Relaxed structures from a DFT study of interstitial H near the interface of HfO2 on GaN(0001)

They can include metastable forms and reference structures, such as a clean host or a free molecule. Learned potentials proposed many of the starting structures, and made any amorphous part.

A periodic cell (Ga75H5Hf36N75O73, charge -1), relaxed in r2SCAN:
264
Lattice="11.4785 0 0 -0.4415 11.47 0 0.3635 -0.1144 23.3649" pbc="T T T"
N 6.717 0.456 0.064
N 5.756 3.475 0.123
N 10.249 7.902 0.086
N 0.995 10.298 0.057
N 0.596 1.725 0.237
N 8.96 2.651 0.167
N 2.574 4.052 0.16
N 10.964 4.75 0.236
N 4.825 6.46 0.204
N 1.817 7.088 0.243
N 6.977 8.673 0.206
N 4.129 9.394 0.191
N 3.659 1.053 0.319
N 7.99 5.679 0.306
N 9.338 10.984 0.272
Ga 8.809 9.122 0.648
Ga 0.524 8.489 0.709
Ga 2.788 10.665 0.734
Ga 8.484 0.889 0.786
Ga 5.395 1.698 0.831
Ga 7.537 3.836 0.817
Ga 4.357 4.647 0.77
Ga 9.82 6.148 0.835
Ga 5.825 10.11 0.819
Ga 0.123 0.013 0.898
Ga 2.263 2.28 0.936
Ga 10.735 2.968 0.906
Ga 1.233 5.293 0.855
Ga 6.61 6.909 0.948
Ga 3.536 7.69 0.959
N 8.466 0.811 2.749
N 0.502 8.456 2.709
N 8.877 9.194 2.687
N 2.727 10.733 2.732
N 0.067 0.004 2.825
N 5.384 1.596 2.777
N 7.572 3.867 2.783
N 4.443 4.635 2.764
N 1.351 5.37 2.808
N 9.77 6.158 2.798
N 5.816 10.03 2.781
N 2.284 2.316 2.862
N 10.672 3.055 2.858
N 6.662 6.91 2.857
N 3.571 7.69 2.87
Ga 6.71 0.324 3.414
Ga 3.624 1.035 3.403
Ga 8.892 2.581 3.429
Ga 5.795 3.385 3.406
Ga 2.699 4.118 3.431
Ga 11.072 4.86 3.439
Ga 8.014 5.645 3.44
Ga 4.893 6.396 3.449
Ga 1.783 7.166 3.408
Ga 10.209 7.957 3.371
Ga 7.133 8.723 3.391
Ga 4.053 9.491 3.407
Ga 0.974 10.209 3.397
Ga 9.318 10.962 3.379
Ga 0.511 1.788 3.461
N 10.213 7.941 5.347
N 9.331 10.981 5.343
N 6.709 0.292 5.362
N 3.619 1.045 5.353
N 0.506 1.807 5.401
N 8.895 2.577 5.391
N 5.818 3.36 5.364
N 2.714 4.117 5.38
N 11.089 4.869 5.397
N 8.015 5.644 5.391
N 4.926 6.408 5.392
N 1.815 7.165 5.365
N 7.135 8.699 5.357
N 4.055 9.468 5.358
N 0.96 10.221 5.354
Ga 11.537 0.016 5.985
Ga 8.469 0.786 6.013
Ga 5.385 1.564 5.977
Ga 2.284 2.317 5.977
Ga 10.662 3.084 6.031
Ga 7.584 3.863 6.021
Ga 4.486 4.623 5.995
Ga 1.38 5.383 6.003
Ga 9.778 6.16 6.015
Ga 6.695 6.924 6.023
Ga 3.59 7.686 5.982
Ga 0.496 8.442 5.99
Ga 8.892 9.209 6.007
Ga 5.819 9.974 5.993
Ga 2.728 10.733 5.982
N 11.539 0.029 7.935
N 5.4 1.552 7.917
N 2.286 2.316 7.918
N 4.504 4.619 7.931
N 3.598 7.679 7.932
N 0.5 8.439 7.939
N 5.82 9.962 7.942
N 2.732 10.734 7.922
N 8.476 0.774 7.969
N 10.673 3.081 8
N 7.607 3.866 7.983
N 1.39 5.373 7.958
N 9.784 6.15 7.977
N 6.707 6.916 7.993
N 8.893 9.213 7.964
Ga 3.627 1.056 8.529
Ga 5.825 3.336 8.546
Ga 2.741 4.094 8.533
Ga 0.955 10.236 8.531
Ga 6.702 0.265 8.585
Ga 0.541 1.792 8.588
Ga 8.899 2.55 8.607
Ga 11.103 4.88 8.613
Ga 4.918 6.407 8.581
Ga 1.835 7.168 8.558
Ga 10.21 7.94 8.603
Ga 7.136 8.712 8.643
Ga 4.056 9.459 8.572
Ga 9.362 10.976 8.637
Ga 8.035 5.652 8.654
N 3.647 1.07 10.448
N 6.706 0.254 10.53
N 5.842 3.331 10.468
N 2.779 4.082 10.466
N 4.895 6.403 10.524
N 1.816 7.15 10.508
N 10.213 7.948 10.534
N 4.045 9.463 10.512
N 0.962 10.251 10.453
N 0.576 1.794 10.553
N 8.897 2.516 10.584
N 11.119 4.869 10.597
N 7.124 8.724 10.601
N 9.39 10.973 10.605
N 8.053 5.654 10.667
Ga 0.509 8.489 11.041
Ga 2.73 10.764 11.046
Ga 5.4 1.561 11.133
Ga 2.365 2.321 11.133
Ga 10.693 3.053 11.081
Ga 7.569 3.826 11.131
Ga 4.533 4.592 11.108
Ga 1.469 5.328 11.061
Ga 11.606 0.006 11.24
Ga 8.447 0.689 11.191
Ga 6.655 6.941 11.168
Ga 3.56 7.695 11.175
Ga 9.846 6.207 11.31
Ga 8.91 9.191 11.326
Ga 5.767 9.994 11.255
O 2.539 11.047 12.83
O 5.324 1.389 12.92
O 10.609 2.747 12.92
O 4.713 4.359 12.947
O 1.841 5.298 12.911
O 0.673 8.627 12.874
H 8.91 9.181 12.876
O 2.43 2.506 13.013
O 7.439 3.56 12.98
O 6.233 6.918 12.982
O 3.447 7.91 12.996
O 0.387 0.04 13.105
O 8.319 0.533 13.123
O 10.312 6.485 13.108
O 5.599 10.009 13.121
H 8.126 5.691 13.567
Hf 8.817 2.41 13.883
Hf 0.822 6.81 13.865
Hf 0.673 1.858 14.04
Hf 5.095 8.19 14.05
Hf 4 0.753 14.154
Hf 6.369 5.114 14.159
Hf 1.279 10.078 14.248
Hf 3.157 4.325 14.252
Hf 6.989 11.01 14.732
O 4.563 5.963 14.842
O 6.944 8.977 14.845
Hf 9.276 6.042 15.023
O 2.047 0.801 15.129
O 9.128 3.97 15.058
O 3.159 10.273 15.093
O 11.247 5.653 15.154
O 10.49 1.667 15.332
O 1.449 3.324 15.273
O 2.208 5.926 15.318
O 1.124 8.188 15.29
O 4.07 2.521 15.391
O 5.604 0.338 15.523
O 7.84 1.64 15.599
O 7.31 6.421 15.669
O 6.31 3.972 15.786
O -0.033 10.246 15.757
O 8.619 10.607 15.918
O 4.496 8.333 16.051
O 9.675 7.836 16.154
Hf 0.859 4.88 16.6
Hf 3.58 6.709 16.634
Hf 7.805 8.608 16.607
Hf 10.714 0.08 16.695
Hf 5.984 2.164 16.698
Hf 4.225 10.313 16.823
Hf 2.605 2.083 16.904
Hf 9.21 2.961 16.905
Hf 0.068 8.502 17.037
O 6.3 10.068 17.029
O 9.112 5.176 17.109
O 2.7 4.282 17.173
O 4.963 5.558 17.347
O 0.868 1.312 17.531
O 11.09 3.707 17.59
Hf 6.979 5.291 17.6
O 3.52 0.365 17.665
O 0.277 6.446 17.714
O 2.01 8.782 17.687
O 7.459 3.146 17.798
O 7.014 7.372 18.037
O 9.827 1.349 18.064
O 4.379 2.64 18.144
O 10.7 10.07 18.144
O 6.073 0.721 18.288
O 8.236 9.488 18.644
O 3.132 6.564 18.722
O 4.481 9.599 18.739
Hf 3.872 4.587 18.873
Hf 10.147 5.49 18.872
Hf 6.425 10.423 19.091
Hf 11.516 2.269 19.201
O 5.862 4.641 19.328
O 8.202 5.595 19.325
O 10.074 7.513 19.291
O 1.959 3.139 19.368
Hf 2.852 8.623 19.479
Hf 4.373 0.932 19.613
O 10.018 3.617 19.714
Hf 7.945 7.55 19.858
Hf 9.693 10.38 19.896
O 11.478 0.502 20.238
O 2.505 10.509 20.251
O 8.399 0.08 20.363
O 6.471 8.891 20.481
O 5.314 11.357 20.693
O 5.526 2.346 20.765
O 1.414 7.729 20.769
O 3.891 4.661 20.998
O 4.032 7.743 20.994
O 11.314 9.721 21.032
O 2.872 1.415 21.097
O 1.312 5.13 21.133
O 9.075 8.8 21.145
Hf 6.19 4.303 21.216
O 10.077 5.799 21.191
O 11.615 2.768 21.328
O 7.925 3.256 21.326
O 6.803 6.416 21.332
Hf 10.863 7.72 21.268
Hf 7.122 1.206 21.427
Hf 1.122 11.219 21.42
Hf 2.058 3.307 21.5
Hf 2.685 6.378 21.647
Hf 9.981 3.852 21.741
Hf 5.714 8.014 22.063
H 9.747 10.913 22.621
H 3.971 1.048 22.668
H 8.258 5.777 22.674

A periodic cell (Ga75H5Hf36N75O73, charge -1), relaxed in r2SCAN:
264
Lattice="11.4785 0 0 -0.4415 11.47 0 0.3635 -0.1144 23.3649" pbc="T T T"
N 6.718 0.407 0.075
N 8.951 2.59 0.075
N 5.779 3.359 0.075
N 2.568 3.96 0.104
N 10.981 4.712 0.141
N 4.895 6.363 0.107
N 1.833 7.013 0.12
N 10.247 7.862 0.096
N 0.996 10.24 0.103
N 0.569 1.575 0.178
N 6.995 8.623 0.201
N 4.164 9.333 0.205
N 8.01 5.624 0.265
N 9.328 10.914 0.317
N 3.671 0.963 0.364
Ga 4.372 4.553 0.711
Ga 0.556 8.416 0.692
Ga 8.812 9.066 0.715
Ga 8.482 0.833 0.775
Ga 10.734 2.9 0.811
Ga 7.547 3.775 0.774
Ga 1.264 5.25 0.788
Ga 9.836 6.095 0.818
Ga 5.838 10.065 0.835
Ga 2.798 10.581 0.759
Ga 5.395 1.612 0.868
Ga 2.246 2.187 0.887
Ga 6.628 6.847 0.935
Ga 3.555 7.59 0.871
Ga -0.338 11.372 0.978
N 8.469 0.751 2.744
N 7.576 3.804 2.747
N 4.445 4.562 2.711
N 0.515 8.381 2.696
N 8.882 9.125 2.716
N 5.381 1.53 2.801
N 2.27 2.245 2.823
N 10.679 2.991 2.782
N 1.36 5.307 2.751
N 9.778 6.09 2.772
N 6.666 6.845 2.84
N 3.579 7.608 2.803
N 5.828 9.965 2.791
N 2.73 10.656 2.752
N -0.374 11.402 2.875
Ga 6.714 0.262 3.426
Ga 3.61 0.968 3.406
Ga 8.902 2.525 3.405
Ga 5.797 3.326 3.394
Ga 2.698 4.048 3.397
Ga 11.086 4.791 3.405
Ga 8.021 5.577 3.424
Ga 4.889 6.322 3.422
Ga 1.799 7.094 3.392
Ga 10.226 7.884 3.375
Ga 7.132 8.654 3.408
Ga 4.058 9.407 3.396
Ga 0.983 10.127 3.42
Ga 9.309 10.901 3.407
Ga 0.507 1.736 3.458
N 5.806 3.304 5.349
N 10.218 7.877 5.344
N 6.705 0.231 5.367
N 3.604 0.983 5.357
N 0.503 1.75 5.396
N 8.898 2.518 5.367
N 2.708 4.055 5.353
N 11.093 4.807 5.365
N 8.015 5.583 5.374
N 4.915 6.342 5.367
N 1.817 7.103 5.352
N 7.135 8.638 5.364
N 4.05 9.398 5.353
N 0.957 10.149 5.372
N 9.327 10.916 5.361
Ga 8.466 0.729 6.014
Ga 5.374 1.506 5.972
Ga 2.278 2.265 5.99
Ga 10.661 3.03 6.027
Ga 7.576 3.798 6.001
Ga 4.471 4.564 5.998
Ga 1.379 5.322 6.004
Ga 9.783 6.097 6.008
Ga 6.682 6.86 6.01
Ga 3.587 7.62 5.992
Ga 0.496 8.371 6.014
Ga 8.897 9.139 6.023
Ga 5.812 9.912 5.999
Ga 2.724 10.666 5.996
Ga 11.098 11.426 5.997
N 11.54 -0.027 7.947
N 5.385 1.493 7.91
N 2.281 2.273 7.934
N 4.479 4.567 7.939
N 3.593 7.623 7.943
N 5.809 9.907 7.946
N 2.719 10.673 7.94
N 8.47 0.714 7.965
N 10.669 3.029 7.988
N 7.584 3.794 7.952
N 1.378 5.327 7.959
N 9.779 6.096 7.965
N 6.682 6.866 7.969
N 0.488 8.374 7.965
N 8.899 9.146 7.979
Ga 3.618 0.999 8.542
Ga 5.8 3.276 8.546
Ga 6.692 0.213 8.585
Ga 0.533 1.741 8.597
Ga 8.894 2.497 8.584
Ga 2.714 4.059 8.586
Ga 11.095 4.831 8.633
Ga 8.014 5.591 8.601
Ga 4.909 6.349 8.6
Ga 1.831 7.113 8.596
Ga 7.131 8.656 8.635
Ga 4.047 9.404 8.591
Ga 0.942 10.169 8.572
Ga 9.359 10.919 8.644
Ga 10.203 7.868 8.657
N 6.7 0.206 10.528
N 3.64 1.012 10.463
N 5.8 3.266 10.47
N 2.722 4.074 10.521
N 8.001 5.588 10.548
N 1.838 7.135 10.537
N 4.039 9.423 10.543
N 0.936 10.182 10.499
N 0.565 1.747 10.568
N 8.887 2.471 10.552
N 11.079 4.815 10.602
N 4.893 6.354 10.562
N 10.189 7.871 10.613
N 7.122 8.679 10.586
N 9.381 10.928 10.609
Ga 7.548 3.785 11.049
Ga 2.365 2.284 11.127
Ga 10.672 3.01 11.067
Ga 6.682 6.889 11.143
Ga 0.485 8.41 11.147
Ga 2.702 10.714 11.081
Ga 8.443 0.664 11.168
Ga 5.394 1.497 11.162
Ga 4.499 4.54 11.157
Ga 1.387 5.356 11.245
Ga 3.577 7.658 11.179
Ga 11.59 -0.036 11.265
Ga 8.887 9.149 11.346
Ga 5.775 9.943 11.262
Ga 9.755 6.107 11.36
H 0.257 6.407 12.396
O 10.617 2.811 12.932
O 7.536 3.655 12.914
H 8.857 9.236 12.898
O 2.524 11.018 12.866
O 5.387 1.286 12.966
O 2.525 2.337 13.019
O 4.882 4.247 12.975
O 2.251 5.22 12.988
O 6.398 6.916 12.983
O 0.69 8.714 12.994
O 0.344 0.094 13.135
O 8.32 0.609 13.093
O 9.147 6.182 13.115
O 3.385 7.859 13.063
O 5.647 9.944 13.119
Hf 1.466 6.98 13.811
Hf 8.834 2.463 13.904
Hf 0.732 1.94 13.986
Hf 6.525 5.126 14.073
Hf 3.926 0.825 14.152
Hf 5.109 8.044 14.17
Hf 1.248 10.18 14.34
Hf 3.452 4.397 14.408
Hf 6.88 11.08 14.613
O 11.42 5.935 14.743
O 4.755 6.064 14.65
Hf 9.435 6.17 15.043
O 6.797 9.008 14.97
O 8.902 4.104 15.066
O 1.901 0.817 15.175
O 1.524 3.404 15.221
O 3.105 10.439 15.165
O 10.46 1.848 15.373
O 2.408 5.929 15.438
O 5.58 0.381 15.54
O 7.756 1.707 15.521
O 4.017 2.512 15.477
O 1.4 8.256 15.47
O 7.441 6.354 15.613
O 6.029 4.108 15.751
O 11.316 10.177 15.783
O 8.538 10.712 15.864
O 4.291 8.385 16.123
O 9.689 7.937 16.233
Hf 0.709 4.931 16.351
Hf 7.813 8.822 16.643
Hf 10.698 0.175 16.667
Hf 5.997 2.228 16.674
Hf 9.348 3.126 16.912
O 9.953 5.223 16.886
Hf 4.204 10.4 16.855
Hf 2.514 2.198 17.022
Hf 2.975 7.147 16.98
Hf -0.001 8.593 17.135
O 6.241 10.156 17.14
O 4.648 5.855 17.306
O 2.434 4.335 17.378
Hf 6.674 5.463 17.419
O 0.84 1.182 17.552
O 7.515 3.448 17.588
O 11.39 3.571 17.602
O 0.67 6.581 17.552
O 3.545 0.508 17.705
O 6.886 7.505 17.926
O 2.045 8.903 17.853
O 9.791 1.421 18.05
O 4.432 2.833 18.104
O 10.643 10.194 18.186
O 6.101 0.908 18.331
O 8.204 9.575 18.661
Hf 3.826 4.741 18.799
O 8.406 5.788 18.83
O 4.426 9.82 18.846
Hf 10.388 5.625 18.864
O 3.066 6.729 19.061
Hf 11.532 2.248 19.187
O 10.341 7.649 19.155
Hf 6.381 10.566 19.159
O 2.147 2.682 19.325
O 5.863 4.861 19.254
Hf 4.32 1.17 19.601
O 10.07 3.713 19.631
Hf 7.941 7.595 19.704
Hf 2.848 8.925 19.701
Hf 9.647 10.476 19.941
O 11.394 0.565 20.322
O 2.333 10.711 20.348
O 8.356 0.173 20.425
O 6.445 8.926 20.439
O 5.703 0.066 20.733
O 5.544 2.516 20.685
O 1.366 5.101 20.693
O 1.329 7.883 20.824
O 3.901 4.706 20.959
O 9.025 8.772 21.032
O 10.069 5.886 21.088
O 3.993 7.918 21.122
Hf 6.155 4.419 21.157
O 6.905 6.463 21.176
O 11.173 9.861 21.233
O 2.961 1.476 21.343
O 11.679 2.852 21.288
O 7.93 3.418 21.267
Hf 10.822 7.836 21.301
Hf 2.145 3.335 21.423
Hf 2.62 6.436 21.4
Hf 7.082 1.336 21.489
Hf 1.441 -0.059 21.613
Hf 9.988 3.914 21.663
Hf 5.784 8.017 22.044
H 8.273 5.745 22.638
H 3.987 0.951 22.709
H 9.792 10.799 22.67

A periodic cell (Ga75H5Hf36N75O73, charge -1), relaxed in r2SCAN:
264
Lattice="11.4785 0 0 -0.4415 11.47 0 0.3635 -0.1144 23.3649" pbc="T T T"
N 6.718 0.412 0.085
N 8.945 2.592 0.079
N 5.779 3.358 0.081
N 2.567 3.966 0.109
N 4.894 6.367 0.105
N 1.835 7.02 0.125
N 10.249 7.867 0.092
N 0.995 10.245 0.106
N 0.568 1.579 0.184
N 10.977 4.719 0.152
N 6.996 8.628 0.201
N 4.163 9.338 0.206
N 8.009 5.63 0.268
N 9.327 10.919 0.323
N 3.667 0.968 0.361
Ga 4.371 4.556 0.711
Ga 0.555 8.422 0.692
Ga 8.814 9.07 0.714
Ga 8.482 0.836 0.783
Ga 10.732 2.902 0.813
Ga 7.545 3.78 0.778
Ga 1.264 5.256 0.79
Ga 9.835 6.105 0.823
Ga 5.838 10.07 0.836
Ga 2.796 10.585 0.759
Ga 5.39 1.613 0.874
Ga 2.245 2.194 0.889
Ga 6.627 6.853 0.935
Ga 3.555 7.595 0.873
Ga -0.337 11.375 0.982
N 8.468 0.755 2.749
N 4.444 4.567 2.713
N 0.512 8.385 2.698
N 8.881 9.127 2.717
N 5.378 1.533 2.804
N 2.268 2.25 2.826
N 10.676 2.996 2.783
N 7.575 3.809 2.75
N 1.357 5.311 2.755
N 9.776 6.096 2.776
N 6.663 6.849 2.841
N 3.577 7.612 2.805
N 5.825 9.968 2.792
N 2.729 10.659 2.753
N -0.376 11.406 2.879
Ga 6.711 0.265 3.427
Ga 3.608 0.97 3.406
Ga 8.901 2.528 3.407
Ga 5.795 3.329 3.392
Ga 2.696 4.052 3.398
Ga 11.084 4.795 3.407
Ga 8.019 5.583 3.425
Ga 4.886 6.326 3.423
Ga 1.796 7.099 3.393
Ga 10.224 7.889 3.38
Ga 7.13 8.658 3.407
Ga 4.056 9.41 3.399
Ga 0.982 10.13 3.422
Ga 9.308 10.903 3.408
Ga 0.503 1.74 3.458
N 5.804 3.306 5.345
N 6.7 0.233 5.367
N 3.603 0.983 5.355
N 0.497 1.754 5.396
N 8.898 2.521 5.368
N 2.706 4.059 5.357
N 11.089 4.812 5.37
N 8.011 5.589 5.374
N 4.909 6.348 5.369
N 1.811 7.107 5.356
N 10.216 7.879 5.35
N 7.132 8.642 5.363
N 4.045 9.398 5.357
N 0.954 10.151 5.375
N 9.325 10.917 5.36
Ga 8.463 0.729 6.01
Ga 5.372 1.509 5.973
Ga 2.275 2.263 5.981
Ga 10.658 3.035 6.033
Ga 7.574 3.801 5.996
Ga 4.475 4.566 5.995
Ga 1.376 5.326 6.005
Ga 9.777 6.1 6.014
Ga 6.678 6.865 6.009
Ga 3.579 7.622 5.997
Ga 0.491 8.375 6.021
Ga 8.892 9.142 6.025
Ga 5.808 9.914 5.999
Ga 2.722 10.67 5.998
Ga 11.094 11.429 5.995
N 11.537 -0.024 7.943
N 5.384 1.497 7.911
N 2.279 2.266 7.92
N 7.585 3.799 7.94
N 4.489 4.568 7.936
N 5.8 9.906 7.945
N 2.715 10.677 7.943
N 8.467 0.711 7.955
N 10.666 3.04 7.998
N 1.38 5.33 7.966
N 9.769 6.097 7.974
N 6.673 6.872 7.966
N 3.574 7.623 7.956
N 0.48 8.377 7.977
N 8.892 9.147 7.98
Ga 3.618 1.003 8.545
Ga 2.725 4.042 8.546
Ga 6.69 0.213 8.581
Ga 0.53 1.745 8.6
Ga 8.882 2.495 8.581
Ga 5.817 3.277 8.553
Ga 11.092 4.842 8.636
Ga 7.995 5.59 8.602
Ga 4.902 6.355 8.597
Ga 1.814 7.117 8.61
Ga 7.125 8.658 8.639
Ga 4.04 9.406 8.593
Ga 0.938 10.178 8.572
Ga 9.357 10.921 8.642
Ga 10.189 7.87 8.666
N 6.694 0.199 10.52
N 3.645 1.017 10.468
N 8.871 2.448 10.528
N 5.839 3.271 10.471
N 2.76 4.033 10.48
N 7.952 5.607 10.546
N 4.024 9.415 10.543
N 0.936 10.193 10.505
N 0.561 1.762 10.552
N 11.116 4.861 10.627
N 4.868 6.363 10.56
N 1.793 7.119 10.59
N 10.176 7.857 10.619
N 7.112 8.683 10.588
N 9.388 10.919 10.601
Ga 8.445 0.65 11.149
Ga 2.353 2.267 11.142
Ga 10.64 3.048 11.083
Ga 7.595 3.807 11.148
Ga 4.526 4.526 11.105
Ga 1.462 5.276 11.123
Ga 0.451 8.444 11.127
Ga 2.708 10.722 11.083
Ga 5.409 1.509 11.157
Ga 6.652 6.909 11.158
Ga 3.555 7.66 11.194
Ga 11.582 -0.014 11.271
Ga 5.765 9.945 11.259
Ga 9.68 6.063 11.359
Ga 8.88 9.145 11.359
H 9.253 4.134 12.327
O 10.733 2.562 12.87
O 4.69 4.279 12.939
H 8.816 9.329 12.9
O 2.532 11.018 12.869
O 5.385 1.264 12.956
O 2.511 2.378 13.043
O 7.174 3.605 13.001
O 1.992 5.255 12.951
O 6.353 6.936 13
O 0.619 8.624 13.003
O 0.387 0.008 13.147
O 8.33 0.686 13.064
O 9.225 6.497 13.091
O 3.36 7.886 13.077
O 5.629 9.946 13.11
Hf 8.846 2.666 13.675
Hf 1.508 7.037 13.885
Hf 0.719 1.86 14.039
Hf 6.334 5.138 14.108
Hf 3.953 0.817 14.166
Hf 5.109 8.106 14.184
Hf 3.278 4.328 14.338
Hf 1.269 10.176 14.345
O 4.633 6.075 14.638
Hf 6.933 11.187 14.589
O 11.406 5.995 14.688
O 9.044 4.147 14.958
Hf 9.398 6.26 15.002
O 6.784 9.083 14.988
O 3.166 10.41 15.139
O 1.948 0.759 15.196
O 1.467 3.391 15.226
O 10.503 1.82 15.371
O 3.987 2.538 15.447
O 2.367 5.901 15.435
O 7.78 1.805 15.468
O 1.468 8.271 15.485
O 5.61 0.41 15.556
O 7.406 6.326 15.569
O 6.004 4.131 15.82
O -0.134 10.164 15.806
O 8.538 10.774 15.87
O 9.673 7.981 16.235
O 4.308 8.382 16.161
Hf 0.653 4.951 16.326
Hf 10.722 0.19 16.677
Hf 6.049 2.247 16.676
Hf 7.811 8.896 16.654
Hf 9.343 3.104 16.795
O 9.911 5.266 16.85
Hf 4.225 10.406 16.863
Hf 2.538 2.213 17.032
Hf 2.982 7.124 16.989
Hf -0.011 8.597 17.182
O 6.241 10.181 17.188
O 4.647 5.874 17.326
O 2.405 4.349 17.365
Hf 6.685 5.475 17.427
O 0.665 6.585 17.526
O 0.85 1.225 17.555
O 7.558 3.461 17.573
O 11.323 3.615 17.603
O 3.554 0.509 17.709
O 6.918 7.524 17.902
O 2.04 8.892 17.866
O 9.791 1.439 18.028
O 4.413 2.829 18.105
O 10.656 10.204 18.209
O 6.126 0.946 18.355
O 8.212 9.607 18.675
Hf 3.813 4.73 18.792
Hf 10.347 5.601 18.837
O 8.378 5.785 18.846
O 4.422 9.867 18.869
O 3.044 6.72 19.068
O 10.351 7.642 19.13
Hf 11.513 2.279 19.186
O 5.858 4.844 19.246
Hf 6.391 10.595 19.19
O 2.111 2.755 19.334
Hf 4.341 1.158 19.612
O 10.074 3.732 19.672
Hf 7.942 7.609 19.702
Hf 2.85 8.935 19.705
Hf 9.65 10.5 19.958
O 11.408 0.58 20.308
O 8.366 0.199 20.45
O 6.45 8.934 20.439
O 2.335 10.716 20.361
O 5.543 2.525 20.698
O 5.715 0.081 20.758
O 1.326 5.129 20.764
O 1.334 7.907 20.832
O 3.885 4.717 20.948
O 9.034 8.776 21.023
O 10.037 5.911 21.091
O 4 7.927 21.115
Hf 6.149 4.433 21.151
O 6.894 6.474 21.166
O 11.167 9.876 21.246
O 2.958 1.49 21.325
O 11.669 2.849 21.307
O 7.925 3.441 21.28
Hf 10.826 7.835 21.291
Hf 2.128 3.347 21.424
Hf 2.619 6.446 21.404
Hf 7.092 1.369 21.513
Hf 1.439 -0.045 21.613
Hf 9.992 3.94 21.684
Hf 5.783 8.024 22.044
H 8.275 5.75 22.64
H 3.986 0.959 22.707
H 9.794 10.805 22.676
